{"formula": "cerium-doped β-Ga₂O₃ (C2/m) at a doping level of 6.3×10²⁰ cm⁻³ (1.67% of the gallium sites)", "case": "periodically repeated neutral dopants, site with 6 O neighbors, r2SCAN lattice constants of the pristine host, no SOC", "xc": "TASK on r2SCAN geometries", "remark": "not checked against measurements; dopant states pin the Fermi level, so the carrier count is an estimate", "Fermi level above the conduction band edge (undoped host with as many electrons in rigid bands) [eV]": 0.329, "density of states at the Fermi level (undoped host with as many electrons in rigid bands) [per eV per cm³]": 7.5e+20}
{"formula": "the reaction AlCpI* → AlI* + (Cp)* on Al-terminated NiAl(100)", "xc": "r2SCAN+rVV10//rev-vdW-DF2", "remark": "the same calculation in rev-vdW-DF2 missed its lab check; an adsorbate's ring lies on the surface, and has nearly left its metal; the barrier may be far too high, as the path may not begin at the reactant's lowest pose; further bonds break past the saddle", "activation barrier from the adsorbed reactant [eV]": 0.65}
{"formula": "GeSe in the amorphous state", "case": "reaction Ge-Se + HCl → Ge-Cl + H-Se of one molecule with one Ge-Se bond, attack at the Ge of one GeSe4 unit, 2.4 Å bond taken as typical, leaving Se shared by 2 Ge with a bridging angle of 98°", "xc": "r2SCAN on r2SCAN+rVV10 geometries", "remark": "barely checked against measurements; a learned potential made the glass; probably about 0.2 eV too low, to judge by coupled cluster on molecules; the highest of 2 saddles; a higher saddle may lie on the way", "transition-state energy (relative to the free gas and the empty glass) [eV]": 1.20, "activation barrier (from the molecule's lowest state beside the bond) [eV]": 0.79}
{"formula": "reactant-side complex (gas-phase protolysis, RhCl(CO)₂ + PH₃ → Rh(PH₂)(CO)₂ + HCl)", "case": "singlet state", "xc": "PW6B95-D3(BJ)//ωB97X-D3(BJ)", "remark": "not checked against measurements", "enthalpy at 298 K relative to the separated reactants [kJ/mol]": -139.2}
{"formula": "amorphous GaZnO_x (Ga/Zn = 2/1)", "case": "O atom (bonded to 2 Ga and 1 Zn at 1.85 to 1.94 Å), defect-free quenched configuration #3", "xc": "HSE06 on r2SCAN geometries", "remark": "such values missed their lab check; a learned potential made the glass", "quadrupole coupling C_Q of ¹⁷O [MHz]": 5.80}
{"formula": "hydroxylated (1̄11) surface of monoclinic HfO₂ with 2.3 terminal and 2.3 bridging OH groups per nm²", "case": "surface Hf atom (bonded to 6 O, and to N of the adsorbate; 1.5 Å below the adsorbate-free surface's top heavy atom) beside the adsorbed product of the step O-H* + Ta(NMe2)5 → O-Ta(NMe2)4* + HNMe2, areal coverage of 0.76 per square nanometer", "xc": "r2SCAN ΔSCF on r2SCAN+rVV10 geometries", "remark": "its lab check passed, but had no case like this; the product may have lower forms; less sure for a transition metal in a compound", "core-level Hf 4f7/2 binding-energy shift (relative to the substrate's own line) [eV]": 0.01, "initial-state part of the Hf 4f7/2 shift (relative to the substrate's own line) [eV]": 0.07, "final-state (screening) part of the Hf 4f7/2 shift (relative to the substrate's own line) [eV]": -0.06}
{"formula": "amorphous GaZnO_x (Ga/Zn = 1/1)", "case": "O atom (neighbours Ga at 1.81 Å (which has 4 O), Zn at 1.90 Å (4 O), Zn at 1.99 Å (4 O)), defect-free, melt-quenched sample 6, broadened by 1 eV, energy scale aligned to the experimental peak of ZnO", "xc": "r2SCAN with half a core hole", "remark": "not checked against measurements; a learned potential made the glass", "peak cross-section of the O K-edge absorption (the only peak) [Mb]": 1.43}
{"formula": "amorphous GaZnO_x (Ga/Zn = 1/2)", "case": "O atom (bonded to 1 Ga and 2 Zn at 1.82 to 1.92 Å), defect-free quenched configuration #7", "xc": "HSE06 on r2SCAN geometries", "remark": "such values missed their lab check; a learned potential made the glass", "quadrupole coupling C_Q of ¹⁷O [MHz]": 5.87}
{"formula": "alpha-alumina", "sg": "R3̄c", "case": "substitutional Sn on the Al site (Sn(Al)), μ_tot(q = +1) = 0 μB, μ_tot(q = 0) = 1 μB", "xc": "DD-r2SCAN", "remark": "one charge is never the lowest (negative U); such barriers missed their lab check, and real ones can be far lower", "Marcus capture barrier (electron capture at charge +1) [eV]": 0.13}
{"formula": "parallel bilayer of H-WTe2 on HfS2 in AbC BcB stacking", "case": "stacking notation starts at the bottom, capitals mark anions, common in-plane lattice imposed on the layers", "xc": "HSE06-D3(BJ) on r2SCAN+rVV10 geometries", "remark": "not checked against measurements; rough, as the gap is nearly or fully closed", "electrostatic potential step (vacuum above minus below) [mV]": 33.9}
{"formula": "stibnite antimony trisulfide", "sg": "Pnma", "case": "Al at an interstitial site (Alᵢ), chemical potentials referenced to the elemental phases", "xc": "rev-vdW-DF2 with HSE06 band edges", "remark": "a lower state may be missing; not checked against measurements", "formation energy with Fermi level in mid gap [eV]": -1.32, "most stable charge with Fermi level in mid gap [e]": 3}
{"formula": "TiSi₂O₆ in the amorphous state", "case": "reaction Si-O + H2O → Si-OH + H-O of one molecule with one Si-O bond, attack at the Si of one SiO4 unit, 1.61 Å bond taken as typical, leaving O shared by 2 Si with a bridging angle of 155°", "xc": "PBE0-D3(BJ) on r2SCAN+rVV10 geometries", "remark": "a learned potential made the glass", "computed gap of the cell at Γ (before the molecule comes) [eV]": 5.78, "computed gap of the cell at Γ (with the molecule beside it, before it reacts) [eV]": 5.79, "computed gap of the cell at Γ (at the transition state) [eV]": 5.73, "computed gap of the cell at Γ (in the product) [eV]": 5.81}
{"formula": "gallium nitride", "case": "Li–Si complex (Li(Ga)–Si(Ga)), ground-state structure at each charge state q", "xc": "r2SCAN", "remark": "not checked against measurements", "relaxation volume (charge 0) [Å³]": -3.7, "slope of the formation energy with tensile biaxial strain in the (001) plane (charge 0) [meV/%]": 39, "slope of the formation energy with tensile strain under uniaxial stress along [100] (charge 0, minimum over orientations) [meV/%]": 10, "slope of the formation energy with tensile strain under uniaxial stress along [100] (charge 0, maximum over orientations) [meV/%]": 15}
{"formula": "cassiterite (tin dioxide)", "case": "Al–Zn complex (Al(Sn)–Zn(Sn)), ground-state structure at each charge state q", "xc": "HSE06", "remark": "the pair may not be bound; the supercell may bias an open shell's anisotropy; not checked against measurements", "transition level above the valence band top at a hydrostatic volume change of -1.5% (-2/-3) [eV]": 2.168, "transition level above the valence band top at a hydrostatic volume change of +1.5% (-2/-3) [eV]": 2.124, "transition level above the valence band top at -2% biaxial strain in the (001) plane (-2/-3) [eV]": 2.166, "transition level above the valence band top at +2% biaxial strain in the (001) plane (-2/-3) [eV]": 2.104, "transition level above the valence band top at -1% strain under uniaxial stress along [100] in the most favourable orientation (-2/-3) [eV]": 2.153, "transition level above the valence band top at +1% strain under uniaxial stress along [100] in the most favourable orientation (-2/-3) [eV]": 2.147}
{"formula": "ordered Hf₀.₅Zr₀.₅O₂", "sg": "Pc", "case": "W–H complex (W(Hf)–Hᵢ), net spin moment: 1 μB for charge +2, 2 μB for charge +1, metastable defect configuration for charge +1", "xc": "DD-r2SCAN", "remark": "the pair isn't bound at some charges", "mass-weighted displacement ΔQ between the charge states (+2/+1) [amu^½ Å]": 1.61, "largest displacement of an atom between the charge states (+2/+1) [Å]": 0.13}
{"formula": "As in the Ge dangling-bond site backed by two Ge and one O, near the interface between GeO₂ and Ge(001)", "case": "z = 0.8 Å into Ge, with z = 0 at interface 1", "xc": "HSE06", "remark": "one site in one model; not checked against measurements", "passivation reaction energy (negative if exothermic) exchanging atoms with grey As and Ge (Fermi level at mid-gap of Ge) [eV]": -0.41}
{"formula": "(C_O + H) near the a-SiO₂/a-InGaZnO₄ interface (model 2)", "case": "6.6 angstroms inside the InGaZnO₄ (amorphous) from interface 1", "xc": "HSE06", "remark": "one site in one model; the passivant doesn't stay bonded at the defect; its depth differs with its charge", "net spin moment (charge state +7) [μB]": 0.00}
{"formula": "Si dangling bond backed by two O and one Si near the SiO₂/Si(111) interface", "case": "1.4 Å into the amorphous SiO2 from interface 1, total charge 0, reaction: Si• + NH3 → Si-NH2 + H", "xc": "r2SCAN+rVV10 + transition-state theory with a kT/h prefactor", "remark": "one path at one site in one model; the bonds that change differ from those named; the released atom ends up bonded, not free; only one step of a longer route, starting from an intermediate; not checked against measurements", "log10 of the zero-point-corrected reverse rate per second (at 125 °C)": 10.6, "log10 of the zero-point-corrected reverse rate per second (at 400 °C)": 11.8}
{"formula": "amorphous In-Ga-Zn oxide (In:Ga:Zn = 1:3:2)", "case": "H atom (of a hydroxyl; nearest O at 0.975 and 1.85 Å; its O has Zn at 2.03 Å (which has 4 O), In at 2.22 Å (5 O), Ga at 2.27 Å (5 O)) at interstitial H (charge +1; as a hydroxyl; nearest metals Zn at 2.2 Å, Zn at 2.4 Å, In at 2.6 Å, Zn at 2.6 Å and Ga at 2.9 Å)", "xc": "LAK on r2SCAN geometries", "remark": "such values missed their lab check, which had only other elements; a learned potential made the glass", "quadrupole coupling C_Q of ²H [MHz]": 0.256, "field-gradient asymmetry η": 0.08}
{"formula": "Ge(100)-p(2×2) (clean, buckled dimers)", "case": "band of the rock of CH3 bonded to N (the 2nd highest in wavenumber of 3 such; 4 modes per cell) at the reacting site after the step Hf(NMe2)4 → Hf(NMe2)3* + NMe2*, 1.3 nm² supercell", "xc": "PBEsol", "remark": "not checked against measurements; another conformer than in r2SCAN+rVV10; the product may have lower forms", "infrared intensity (per cell, field normal to the surface) [km/mol]": 6.3}
{"formula": "gallium phosphide", "sg": "F4̄3m", "case": "decohesion between adjacent (111) planes, cleaved between atomic layers 2.36 Å apart, one surface Ga-terminated and the other P-terminated", "xc": "r2SCAN", "remark": "on a k-mesh that may miss the band edges", "computed band gap (at a rigid opening of 1.4 Å) [eV]": 0.00, "computed band gap (at a rigid opening of 1.9 Å) [eV]": 0.00, "computed band gap (at a rigid opening of 2.6 Å) [eV]": 0.00, "computed band gap (at a rigid opening of 3.6 Å) [eV]": 0.00}
{"formula": "short-circuited Ru(0001)/Hf₀.₅Zr₀.₅O₂(111)/Ru(0001) capacitor with a polar Pca2_1 film", "case": "6 cation planes thick, ordered alloy, hcp Ru strained to fit the film, abrupt single-domain model, polarization counted from cubic fluorite, with W in place of the metal of the electrode's first plane at its top interface, at the bottom electrode", "xc": "PBEsol with a finer k-mesh on r2SCAN+rVV10 geometries", "remark": "the same calculation in r2SCAN+rVV10 missed its lab check; includes any change in the interface's bonding", "change in the electron barrier on polarization switching (pointing away from the electrode minus toward it) [eV]": -0.26}
{"formula": "low-k organosilicate glass (SiCOH) with a 1:3 CH3:Si ratio (Si₃₀C₁₀O₅₅H₃₀ supercell)", "case": "reaction Si-O + H2S → Si-SH + H-O of one molecule with one Si-O bond, one scissile bond of 1.63 Å selected for a low-lying transition state, with 4 O around the target Si and 2 Si around the leaving O, whose other bond is at 126° to it", "xc": "r2SCAN on r2SCAN+rVV10 geometries", "remark": "not checked against measurements; the glass is a bond-switching model", "energy of the molecule beside the bond before it reacts (relative to the free gas and the empty glass) [eV]": -0.21}
{"formula": "fluorinated anatase TiO2(101), with 5.2 terminal F and 5.2 bridging F per nm²", "case": "recoil ejection of TiF from the surface, E_kick = 24.8 eV away from the surface along its normal, on TiF as a whole incl. bridging ligands, single run, 5 Ti-O and 1 F-Ti anchoring bonds, Ti 2.80 Å below the topmost atom, 1.16 nm² cell, 0 K, fragment tracked as kicked atoms with attached ligands, dissociated ones removed", "xc": "r2SCAN molecular dynamics", "force pulling the departing fragment back (at 6.46 fs) [eV/Å]": 6.01, "force pulling the departing fragment back (at 13.24 fs) [eV/Å]": 6.71, "force pulling the departing fragment back (at 20.48 fs) [eV/Å]": 6.80, "force pulling the departing fragment back (at 27.1 fs) [eV/Å]": 6.34, "force pulling the departing fragment back (at 35.97 fs) [eV/Å]": 5.76, "force pulling the departing fragment back (at 46.32 fs) [eV/Å]": 5.50}
{"formula": "single Co adatom on monolayer h-BN under 1.5% of biaxial tension", "xc": "HSE06+D3(BJ)//r2SCAN+rVV10", "remark": "the same calculation in r2SCAN+rVV10 missed its lab check on metal adatoms", "adsorption energy from the free atom (negative if bound) [eV]": -0.219}
{"formula": "Hf₂Si₂O₅N₂ in the amorphous state", "case": "reaction Si-N + H2 → Si-H + H-N of one molecule with one Si-N bond, at one 1.74 Å bond picked as typical, with the attacked Si bonded to 1 O and 3 N, and the leaving N to 2 Si and 1 Hf at angles of 91° and 138° to the bond", "xc": "PBE0-D3(BJ) on r2SCAN+rVV10 geometries", "remark": "barely checked against measurements; a learned potential made the glass; other bonds change too; probably about 0.2 eV too low, to judge by coupled cluster on molecules; the search is unsure in glasses with a metal; the attacked bond doesn't fully break", "transition-state energy (relative to the free gas and the empty glass) [eV]": 2.57, "activation barrier (from the molecule's lowest state beside the bond) [eV]": 2.83}
{"formula": "uncovered (110) face of tantalum", "case": "C atom (in CH3Ga; bonded to 3 H and Ga) of reacted GaMe3 (split into CH3Ga (on Ta) and 2 × CH3 (on Ta)), areal coverage of 0.81 per square nanometer", "xc": "r2SCAN on r2SCAN+rVV10 geometries", "remark": "other products may be lower; a charge-transfer final state, so the main line may lie higher", "Bader charge of C (with the core hole, counting its charge) [e]": -1.22, "adsorbate's gain of Bader electrons with the core hole (which overstates the charge transfer)": 0.82}
{"formula": "cuprite cuprous oxide", "case": "substitutional Rh on the Cu site (Rh(Cu))", "xc": "r2SCAN with HSE06 band edges", "highest stable charge [e]": 1, "lowest stable charge [e]": -1}
{"formula": "isolated Ni atom dissolved in compacted a-SiO₂", "case": "charge: 0, configurational average over supercells", "xc": "PBEsol on r2SCAN geometries", "remark": "not checked against measurements; the glass is a bond-switching model; an electronic state is unsure", "barrier to migrate 10 Å from its lowest site [eV]": 1.30}
{"formula": "nickel", "sg": "Fm3̄m", "case": "kink in the A-type step on the (111) surface, stepped and kinked (9 7 13) surface, not reconstructed, inter-kink distance = 6.1 Å, terrace width = 8.2 Å, at the Ni site coordinated by 8 atoms within 2.94 Å", "xc": "PBEsol", "outward displacement from the bulk site (normal to the vicinal surface) [Å]": -0.08, "mean change in its bond lengths from the bulk [%]": -1.1, "centre of its occupied d states (relative to the Fermi level) [eV]": -1.76, "atomic magnetic moment [μB]": 0.71}
{"formula": "the reactant complex of the gas-phase abstraction Ni(tmeda)Cl2 + Cl → Ni(CH3N(CH3)CH2CHN(CH3)CH3)Cl2 + HCl", "case": "doublet; tmeda: tetramethylethylenediamine", "xc": "PBE0-D3(BJ)//ωB97X-D3(BJ)", "remark": "not checked against measurements; spin-contaminated", "enthalpy at 298 K relative to the separated reactants [kJ/mol]": -90.6}
{"formula": "the reaction HCHO* → HCO* + H* on Ir(111) precovered with 1.9 hfac per nm²", "case": "1.61 nm² cell, hfac: hexafluoroacetylacetonate", "xc": "harmonic transition-state theory on RPBE//rev-vdW-DF2", "remark": "any barrier to entering the layer is left out; the saddle is mainly another motion than the bond's breaking", "log10 of the reaction probability per collision from the gas (300 °C, if the layer doesn't block it)": -9.5}